Computed values

compound & space group & system & theory & calculated E_gap [eV] \\
\hline
Na2LiSc3S6 & P2/m & at 10 GPa & PBE & 0.00 \\